Calculated properties

thermal ALD recipe for Rh on Rh(100) (Rh(acac)(cod)/purge/O3/purge/H2/purge), doses: 10 Pa for 2 s then 100 Pa for 10 s then 100 Pa for 10 s, with 5 s purges, acac: acetylacetonate, cod: 1,5-cyclooctadiene
functional: a mean-field microkinetic model on optB88-vdW//rev-vdW-DF2 (worse than guessing on published processes)
remark: this model missed its lab check; the model has no sink for the precursor's carbon, so any that stays limits growth; saturation is unsure, as dense layers rebuild the surface
lower bound of the atomic layer deposition temperature window, scanned over 50–400 °C: 150 °C

tungsten (Im-3m), [010] step on the (100) surface, unreconstructed, one layer high, from the vicinal (901) surface with terraces 14.2 Å wide
functional: LDA on rescaled PBEsol geometries
remark: rough, as it depends on the slab's thickness; such dipoles came out smaller than the few measured ones
step dipole moment per repeat unit (positive when it reduces the work function): 0.038 D

alpha-quartz germanium dioxide, F substituting for O adjacent to a H interstitial (F_{O}–H_{i}), charge 0, C1 symmetry, local vibrational mode: the 3rd highest of 3, a bend or wag of H across its bond to Ge, in a phonon gap
functional: PBEsol at r2SCAN's lattice
remark: its lab check passed, but had no case like this; may lie within the host's longitudinal optical band
harmonic frequency: 602 1/cm

extra Mn atom in porous organosilicate dielectric (SiCOH) with 2 CH3 : 3 Si, charge +2, mean over cells' lowest sites
functional: DFT-r2SCAN
remark: the glass is a bond-switching model
Q_B(Mn): 1.55 e
net spin magnetization: 5 Bohr magnetons

[TiF(OH)3(H2O)2]/[TiF(OH)3(H2O)2]⁻ half-cell couple (aq)
functional: ωB97M-V/C-PCM//B3LYP-D4 with no outer waters and a literature proton hydration energy
remark: the same calculation in ωB97M-V/SMD missed its lab check
standard half-cell reduction potential versus SHE: -1.03 V

a free-standing (110) film of 6 cation layers cut from rutile (P42/mnm) GeO2, 2×1 cell, bare, doped with 2 La for Ge and 1 O vacancy per 36 Å² cell, dopants in the outermost cation layer
functional: r2SCAN+rVV10
remark: not checked against measurements; the k-mesh can miss a band edge
ionisation potential of the dopant-side surface: 4.64 eV
ionization energy I of the face farther from the dopants: 8.19 eV
electron affinity (EA) at the face closest to the dopants: 2.42 eV
electron affinity of the far surface: 5.97 eV
calculated energy gap (counting any surface states): 2.22 eV

wurtzite aluminum nitride, Mg substituting for Al adjacent to Mg substituting for Al (Mg_{Al}–Mg_{Al}), charge +1, spin 3/2, about C1 symmetry, nucleus: Mg with 4 N at 1.97 to 2.13 Å, part of the defect, 2.05 Å from the atom with the most spin
functional: r2SCAN on HSE06 geometries
e²qQ/h for ²⁵Mg: -12.6 MHz
net spin within the atom's Voronoi cell: 0.037 electrons

the reactant complex of the gas-phase oxidative addition RuCl4 + H2O → RuH(OH)Cl4, singlet
functional: ωB97X-D3(BJ)
sum of Hirshfeld charges on the atoms of the first reactant: -0.16 e

aqueous cleavage of the Ge-Ge bond of Ge(OGeH3)(GeH3)2-GeH3 (a cluster model of germanium under its native oxide) by HF, 3 further explicit waters, etchant at 1 mol/L, direct path with no adduct
functional: ωB97M-V/SMD//B3LYP-D4
remark: this method missed its lab check; the change with temperature is unreliable; ωB97M-V's barriers for Ge and SiGe are far above those from measured etch rates
largest free energy barrier at 80 °C measured from the reactants or any preceding minimum: 150.4 kJ mol⁻¹
common logarithm of the transition-state theory (TST) rate per bond per second in 1 molar etchant at 80 °C: -9.4

rock salt GaN with Mg on 25% of the cation sites and W on 8.33% of the cation sites, stress-free, one quasi-random Ga32Mg12W4N48 cell
functional: DFT (LDA)
remark: the same calculation in r2SCAN+rVV10 missed its lab check
energy above the wurtzite phase: 359.8 meV per formula unit

hydroxylated m-HfO2(-111) slab with 2.3 singly coordinated and 2.3 bridge-bonded OH groups per nm² of surface, Br atom (in Br3Si; bonded to Si) of reacted SiBr4 (split into Br3Si (on Hf and O) and Br (on Hf)), coverage 0.76 per nm²
functional: r2SCAN ΔSCF on r2SCAN+rVV10 geometries
remark: its lab check passed, but had no case like this; other products may be lower
BE(Br 3d5/2) relative to E_vac of the surface prior to adsorption (single-line experimental calibration): 73.88 eV

N_C defect near the polar-face SiO2/4H-SiC interface, 1.5 Å into the 4H-SiC from interface 1, the Si face, (0001), of 4H-SiC against SiO2, at a site bonded to 4 Si
functional: HISS
remark: one site in one model; the same calculation in HSE06 missed its lab check
effective correlation energy U_eff at charge state 0: 0.51 eV

platinum dialuminide (Fm-3m), freestanding [110]-oriented nanowire, 0.46 nm in diameter,, 4 atoms per repeat, as Al3Pt
functional: PBEsol + non-self-consistent spin-orbit coupling on rescaled r2SCAN geometries
DOS at E_F: 1.01 states/(eV atom)

otherwise hydrogen-saturated 2×1 silicon (001) surface, band of the Ge-H stretch of GeH bonded to three Si (one mode per cell) at the reacting site before the step Br* + H* → HBr(g) (at neighbouring atoms of two dimers in one row (Ge-Br and Ge-H)), 2.4 nm² cell
functional: r2SCAN+rVV10
harmonic vibrational frequency: 2089 1/cm
ν_anh (Morse estimate): 2009 1/cm
harmonic band position after H → D exchange: 1487 1/cm

vacuum-separated HfO2 (111) slab containing 6 cation planes and constructed from the non-centrosymmetric orthorhombic structure (space group Pca2_1), polar axis c, with 1 × (OH⁻ added on the positive face and H⁺ added on the negative face), doped with 1 Al for Hf and 1 interstitial H per 45 Å² cell, dopants in the outermost cation layer at the polarization's negative face
functional: r2SCAN on r2SCAN+rVV10 geometries
remark: not checked against measurements; includes a lasting rearrangement of the host; sensitive to the arrangement of H
change in E_vac(positive polar face) − E_vac(negative polar face) due to doping: -0.76 eV

amorphous Ga-Zn oxide (Ga:Zn = 1:5), O atom (bonded to 4 Zn; 3.00 Å from the defect) at interstitial H (charge -1; as H on metal; nearest metals Zn at 1.7 Å, Zn at 1.8 Å, Zn at 2.8 Å, Zn at 3.3 Å and Zn at 3.4 Å)
functional: LAK on r2SCAN geometries
remark: such values missed their lab check; a learned potential made the glass; usually not the lowest form at this charge
¹⁷O C_Q: 2.49 MHz

Ir(111), with a quarter layer of O in fcc hollows (2×2), surface Ir atom (bonded to 9 Ir, and to F of the adsorbate; 1.2 Å below the adsorbate-free surface's top heavy atom; one of 2 alike) beside intact adsorbed TaF5, coverage 0.98 per nm²
functional: PBEsol ΔSCF on r2SCAN+rVV10 geometries
remark: its lab check passed, but had no case like this; a bond of the surface opens
Ir 4f7/2 BE (vs. E_F, one-point calibration to experiment): 60.56 eV
Ir 4f7/2 relative binding energy (substrate line set to zero): -0.24 eV

amorphous Si2N2O with 1.7 NH2, 3.4 OH and 3.4 NH per nm², etch step (*N)(*O)2Si(OH) + H2O(g) → (*O)2Si(OH)2 + *NH (H2O breaking the Si-N back bond), at the Si that starts bonded to O at 1.62, O at 1.63, O at 1.63 and N at 1.71 Å, whose 1.71 Å bond breaks, 1.18 nm² cell
functional: r2SCAN+rVV10
remark: its edge-sharing tetrahedra may be unusually reactive; one patch of a glass that a learned potential made; one site of one small amorphous model; the surface is metastable, as it has a lower form
zero-point energy difference, product minus isolated reactants: 0.14 eV

amorphous oxide of In and Ga in the atomic ratio 3:1, O atom (bonded to 2 In and 1 Ga at 1.93 to 2.07 Å), defect-free, quenched sample 5
functional: r2SCAN with semicore states
remark: such values missed their lab check; a learned potential made the glass
¹⁷O C_Q: 3.65 MHz

As vacancy near the pseudomorphic In0.5Ga0.5As/InP(001) interface, 3.7 Å into the In0.5Ga0.5As from interface 1, at a site bonded to 2 Ga + 2 In
functional: HISS
remark: one site in one model; one charge is only metastable; not converged with the cell's size; the same calculation in HSE06 missed its lab check
+1/-1 CTL relative to the In0.5Ga0.5As VBM: 0.97 eV
0/-1 CTL relative to the In0.5Ga0.5As VBM: 0.94 eV
-1/-2 CTL relative to the In0.5Ga0.5As VBM: 1.44 eV

the reaction Ru(cyclo[CCHCHCHCH])(Cp)* → Ru(Cp)* + cyclo[CCHCHCHCH]* on Al/Ru-terminated RuAl(110)
functional: harmonic transition-state theory on optB88-vdW//rev-vdW-DF2
remark: the same calculation in rev-vdW-DF2 missed its lab check on barriers; an adsorbate's ring lies on the surface, and has nearly left its metal; the barrier may be too low, as DFT didn't follow the whole path
log10 of the forward rate coefficient in s⁻¹ at 200 °C: 5.8
log10 of the forward rate coefficient in s⁻¹ at 300 °C: 7.1
log10 of the forward rate coefficient in s⁻¹ at 400 °C: 8.0

elementary step N(CH3)2* → CH3NCH2* + H* on CoSi(100) (Co/Si termination, Si precoverage 12.8 nm⁻²), 1.17 nm² cell
functional: optB88-vdW//rev-vdW-DF2
remark: the same calculation in rev-vdW-DF2 missed its lab check on clean surfaces' barriers; the barrier may be too high, as the path starts above the reactants' lowest state; the surface itself rearranges
E_a from the adsorbed reactant: 1.51 eV
E_TS(covered) − E_TS(clean), both relative to the gas phase: 0.69 eV

ABC-type thermal ALD of Ni on Ni(111) (A = NiCl2, B = O2, C = NH3), doses: 10 Pa for 2 s then 100 Pa for 10 s then 100 Pa for 10 s, with 5 s purges
functional: a mean-field microkinetic model on optB88-vdW//rev-vdW-DF2 (worse than guessing on published processes)
remark: this model missed its lab check; growth may be false or begin too cold, as the functionals may put it too far downhill; saturation is unsure, as dense layers rebuild the surface
lower bound of the atomic layer deposition temperature window, scanned over 50–400 °C: 300 °C
upper temperature limit of the ALD window (scanned from 50 to 400 °C): 350 °C

gas-phase abstraction Mo((CH3)3CN)2Cl2 + OH → Mo(CH3C(CH2)(CH3)N)((CH3)3CN)Cl2 + H2O
functional: ωB97X-D3(BJ)
O–H internuclear separation for the new bond in the second-listed product: 0.96 Å
Mayer bond order between the newly bonded O and H atoms in the second product: 1.00
partial atomic charge of oxygen in the second product (Hirshfeld method): -0.33 e